LiMoS2 (R-3m) | r2SCAN | E_f -0.92 eV per atom
ordered Ge0.25Sn0.75C (R3m) | optB88-vdW | E_f 1.00 eV per atom
ordered In0.5Ga0.5Te (R3m) | r2SCAN+D4 (remark: doubtful: it includes the strain energy of another functional's geometry) | E_f -0.41 eV per atom
LaLuO3 (R-3c) | MS2 | E_f -3.61 eV per atom
rutile VO2 (P42/mnm) | PBE | E_f -2.34 eV per atom; vs expt.: formation enthalpy -2.46 eV/atom (tetragonal)
In5Bi (R-3m) | PBEsol (remark: doubtful: it includes the strain energy of another functional's geometry) | E_f 0.11 eV per atom
ordered AlP0.25As0.75 (Pc) | LDA (remark: doubtful: it includes the strain energy of another functional's geometry) | E_f -0.50 eV per atom
stishovite (SiO2) | PBEsol | E_f -2.74 eV per atom; vs expt.: formation enthalpy -874.4 kJ/mol (stishovite, 298 K)
HgSiN2 (P-6m2) | PET-MAD-S 1.6 (machine-learned potential) (remark: doubtful: it includes the strain energy of another functional's geometry) | E_f 1.19 eV per atom
Au2AgSn2 (I4_1/amd) | PBE | E_f 0.03 eV per atom
RuCoAl2 (P4/mmm) | PBE | E_f -0.62 eV per atom
ordered CdSe0.5Te0.5 (R3m) | PBE | E_f -0.52 eV per atom
Ag2As2S3Te3 (Cm) | PBEsol (remark: doubtful: it includes the strain energy of another functional's geometry) | E_f 0.07 eV per atom
RuRhBr6 (P-31m) | SevenNet-0 (machine-learned potential) (remark: doubtful: it includes the strain energy of another functional's geometry) | E_f -0.48 eV per atom
HfTa (P4/mmm) | TPSS | E_f 0.20 eV per atom
Sb2GaAs3 (I-4m2) | r2SCAN (remark: doubtful: it includes the strain energy of another functional's geometry) | E_f 0.12 eV per atom